RPBE gives Ru<sub>2</sub>Al<sub>3</sub> in No. 139 (Os<sub>2</sub>Al<sub>3</sub> prototype, [110] tensile loading, all other stresses zero) (remark: past the first instability in r2SCAN) a true tensile stress σ at ε = 25% of 29.3 GPa, a true tensile stress σ at ε = 27.5% of 29.2 GPa, a true tensile stress σ at ε = 30% of 28.8 GPa and a true tensile stress σ at ε = 32.5% of 28.2 GPa.

RPBE predicts that BaZrO3 in Pm-3m (cubic perovskite structure, in tension along [111], other stresses relaxed) (remark: past the first instability in r2SCAN) has a true tensile stress σ at ε = 7.5% of 13.7 GPa, a true tensile stress σ at ε = 10% of 17.6 GPa, a true tensile stress σ at ε = 12.5% of 21.2 GPa, a true tensile stress σ at ε = 15% of 24.5 GPa, a true tensile stress σ at ε = 17.5% of 27.6 GPa and a true tensile stress σ at ε = 20% of 30.4 GPa.

GGA-PBEsol gives barium fluoride in No. 225 (CaF2 prototype, tensile axis ∥ [100], all other σ<sub>ij</sub> = 0) a true tensile stress σ at ε = 1% of 0.67 GPa, a true tensile stress σ at ε = 2.5% of 1.70 GPa, a true tensile stress σ at ε = 5% of 3.45 GPa, a true tensile stress σ at ε = 7.5% of 5.28 GPa, a true tensile stress σ at ε = 10% of 7.17 GPa and a true tensile stress σ at ε = 12.5% of 9.14 GPa.

GGA-PBEsol gives gallium nitride in No. 216 (stretched along [110], otherwise unconstrained) a true tensile stress σ at ε = 1% of 2.72 GPa, a true tensile stress σ at ε = 2.5% of 6.57 GPa, a true tensile stress σ at ε = 5% of 12.3 GPa, a true tensile stress σ at ε = 7.5% of 17.4 GPa, a true tensile stress σ at ε = 10% of 21.6 GPa and a true tensile stress σ at ε = 12.5% of 25.1 GPa.

GGA-PBEsol gives strontium fluoride in No. 225 (CaF2 prototype, tensile axis ∥ [100], all other σ<sub>ij</sub> = 0) (remark: past the first instability in r2SCAN) a true tensile stress σ at ε = 32.5% of 29.3 GPa, a true tensile stress σ at ε = 35% of 30.6 GPa, a true tensile stress σ at ε = 37.5% of 31.7 GPa, a true tensile stress σ at ε = 40% of 32.4 GPa, a true tensile stress σ at ε = 42.5% of 33.0 GPa and a true tensile stress σ at ε = 45% of 33.6 GPa.

GGA-PBEsol predicts that an ordered alloy with Sn on 1 of 16 W sites in W in Im-3m (neutral W15Sn cell of symmetry Pm-3m, in tension along [100], other stresses relaxed) has a true tensile stress σ at ε = 1% of 3.42 GPa, a true tensile stress σ at ε = 2.5% of 8.14 GPa, a true tensile stress σ at ε = 5% of 14.6 GPa, a true tensile stress σ at ε = 7.5% of 19.3 GPa, a true tensile stress σ at ε = 10% of 21.7 GPa and a true tensile stress σ at ε = 12.5% of 22.6 GPa.

r2SCAN meta-GGA gives an ordered alloy with Mo on 1 of 16 Cu sites in Cu in Fm-3m (neutral Cu15Mo cell of symmetry Im-3m, in tension along [110], other stresses relaxed) (remark: run without spin, though a magnetic state lies lower at the highest stress) a true tensile stress σ at ε = 8.1% of 4.53 GPa, a true tensile stress σ at ε = 8.8% of 4.26 GPa and a true tensile stress σ at ε = 10% of 3.38 GPa.

r2SCAN meta-GGA gives ruthenium in No. 225 (stretched along [221], otherwise unconstrained) (remark: past the first instability in r2SCAN) a true tensile stress σ at ε = 17.5% of 40.8 GPa.